When ZrGa2 (I41/amd) is calculated with DFT (r2SCAN), the (ρλ)_max (worst transport axis) is 26.4 ×10⁻¹⁶ Ω m².

When BaAu$_{4}$Si (Cmcm, no. 63) is calculated with DFT (r2SCAN), the (ρλ)_max (worst transport axis) is 34.0 ×10⁻¹⁶ Ω m².

We ran DFT (r2SCAN) on Y4Au2O (P21/m) and found that its (ρλ)_max (worst transport axis) is 37.5 ×10⁻¹⁶ Ω m².

When Ta$_{6}$Cr$_{3}$Fe$_{3}$C$_{2}$ (Imm2, no. 44) is calculated with DFT (r2SCAN), the (ρλ)_max (worst transport axis) is 64.1 ×10⁻¹⁶ Ω m² and the current spin polarisation P is 42 %.

We ran DFT (r2SCAN) on VCr3As4 (P2/m) and found that its (ρλ)_max (worst transport axis) is 38.6 ×10⁻¹⁶ Ω m² and its current spin polarisation P is 29 %.

We ran DFT (r2SCAN) on Pd13Ga2 (P-1) and found that its (ρλ)_max (worst transport axis) is 15.2 ×10⁻¹⁶ Ω m².

We ran DFT (r2SCAN) on RhBi (Pnma) and found that its (ρλ)_max (worst transport axis) is 25.0 ×10⁻¹⁶ Ω m².

When Sr$_{2}$Cu$_{4}$AsP$_{3}$ (P$\bar{4}$m2, no. 115) is calculated with DFT (r2SCAN), the (ρλ)_max (worst transport axis) is 57.3 ×10⁻¹⁶ Ω m².

When La$_{2}$Pd$_{2}$SbAs (P$\bar{6}$m2, no. 187) is calculated with DFT (r2SCAN), the (ρλ)_max (worst transport axis) is 411 ×10⁻¹⁶ Ω m².

When GeSbS (C2/m) is calculated with r²SCAN+rVV10, the (ρλ)_max (worst transport axis) is 206 ×10⁻¹⁶ Ω m².

We ran DFT (r2SCAN) on Ba$_{3}$RhIn (C2/m, no. 12) and found that its (ρλ)_max (worst transport axis) is 85.5 ×10⁻¹⁶ Ω m².

We ran DFT (r2SCAN) on Y$_{2}$MgPd$_{2}$ (Immm, no. 71) and found that its (ρλ)_max (worst transport axis) is 24.8 ×10⁻¹⁶ Ω m².

When Ti$_{7}$Sn$_{4}$ (R$\bar{3}$m, no. 166) is calculated with DFT (r2SCAN), the (ρλ)_max (worst transport axis) is 145 ×10⁻¹⁶ Ω m².

When ScMg$_{2}$TiCu$_{4}$ (P4/mmm, no. 123) is calculated with DFT (r2SCAN), the (ρλ)_max (worst transport axis) is 11.6 ×10⁻¹⁶ Ω m².

We ran DFT (r2SCAN) on La$_{3}$Pd$_{8}$Ag (R3m, no. 160) and found that its (ρλ)_max (worst transport axis) is 49.4 ×10⁻¹⁶ Ω m².

We ran DFT (r2SCAN) on Mg2Ru2Ga (P4/mbm) and found that its (ρλ)_max (worst transport axis) is 23.5 ×10⁻¹⁶ Ω m² and its current spin polarisation P is -11 %.